Computed values

RaSrHfSnO6 (F-43m), Bi_Hf center, 1 out of 4 | PBEsol | theoretical largest energy gap near the Fermi level 2.310 eV | theoretical E_gap (HOMO-LUMO) 0.000 eV
2H-CuAlO2 (P63/mmc), Te_Al center, 1 out of 8 | LDA | theoretical largest energy gap near the Fermi level 1.387 eV | theoretical E_gap (HOMO-LUMO) 0.000 eV
SrBi2Al2O7 (R32), Sn_Bi center, 1 out of 8 | LDA | theoretical largest energy gap near the Fermi level 2.129 eV | theoretical E_gap (HOMO-LUMO) 0.433 eV
NaScIn2Cl6 (R3), Br_Cl center (next to 1 Na and 1 Sc), 1 out of 18 | RS-DDH | theoretical largest energy gap near the Fermi level 4.991 eV | theoretical E_gap (HOMO-LUMO) 4.991 eV
InGa6Sb7 (P1) | r²SCANh | theoretical largest energy gap near the Fermi level 0.794 eV | theoretical E_gap (HOMO-LUMO) 0.794 eV
SiO2 (P1), neutral V_O center (site 7 of 8), supercell of 24 atoms | HSE06 | theoretical largest energy gap near the Fermi level 6.298 eV | theoretical E_gap (HOMO-LUMO) 6.298 eV [lab value: undoped SiO2 (quartz, P3121): band gap = 9.3 eV (single crystal, 298 K, indirect)]
Ba4Zr3O10 (I4/mmm), Cs_Ba center (9-fold site), 1 out of 8 | HSE06 | theoretical largest energy gap near the Fermi level 3.775 eV | theoretical E_gap (HOMO-LUMO) 0.000 eV | net spin magnetic moment per cell 1 μ_B | largest atomic spin magnetic moment 0.467 μ_B
FePS (P21/c), Si_P center, 12.5% Si-doped | evGW0@r²SCAN | theoretical largest energy gap near the Fermi level 0.492 eV | theoretical E_gap (HOMO-LUMO) 0.492 eV [lab value: undoped FePS (arsenopyrite type, P21/c): band gap = 0.25 eV (ceramic, thermal gap, from resistivity above 500 K, resistivity vs temperature)]
HfZr2TiO8 (C2/m) | AM05 | theoretical largest energy gap near the Fermi level 2.551 eV | theoretical E_gap (HOMO-LUMO) 2.551 eV
CaAsSe3 (P1) | mBJ | theoretical largest energy gap near the Fermi level 1.559 eV | theoretical E_gap (HOMO-LUMO) 1.559 eV
BaLa2RuO6 (R-3), neutral H interstitial, 40-atom cell | PBEsol0 | theoretical largest energy gap near the Fermi level 2.252 eV | theoretical E_gap (HOMO-LUMO) 2.252 eV | net spin magnetic moment per cell 7 μ_B | largest atomic spin magnetic moment 1.377 μ_B
MgCuP (F-43m) | SCAN+rVV10 | theoretical largest energy gap near the Fermi level 1.124 eV | theoretical E_gap (HOMO-LUMO) 1.124 eV